First-principles data

Compound  Case  Theory  Remark  Result
interstitial O near the interface of amorphous SiO2 on amorphous InGaZnO4  6.2 Å into the amorphous InGaZnO4 from interface 2, bonded to 1 In + 1 O + 1 Zn at charge +2, bonded to 2 Ga + 1 In + 1 Zn at charge -2  HISS  one site in one model; includes a wider rearrangement of the stack; the defect moves or rebonds away from this site; not converged with the cell's size; its depth differs with its charge; the same calculation in HSE06 missed its lab check  (0/-2) charge transition level above the a-InGaZnO4 VBM 2.44 eV
near-interface Cu_Ga plus H in an a-Al2O3/a-InGaZnO4 stack  1.9 Å from interface 1 on the amorphous InGaZnO4 side  TASK  one site in one model; one charge is only metastable; the glass itself may hold the carrier; the same calculation in HSE06 missed its lab check  (+1/0) charge transition level above the a-InGaZnO4 VBM -0.13 eV
hydrogen interstitial near the heterointerface of an amorphous HfO2 film on amorphous InGaZnO4  0.3 Å from interface 1 in a-HfO2, bonded to 1 O for q = +1 and to 1 In + 1 Zn for q = -1  DFT-HSE06  one site in one model; one charge is only metastable; this method missed its lab check  (+1/0) charge transition level above the a-InGaZnO4 VBM 6.14 eV; Ec − E(+1/0), amorphous InGaZnO4 -3.52 eV; (+1/0) charge transition level above the a-HfO2 VBM 5.87 eV; Ec − E(+1/0), amorphous HfO2 -0.31 eV